Simulation summary

As2GeO8Sr (C2/m) / r²SCAN / hole effective mass along b: 1.2 m_0 / effective mass of holes at an angle of 15° to [10−1]: 1.9 m_0 / effective mass of holes at an angle of 10° to [101]: 25 m_0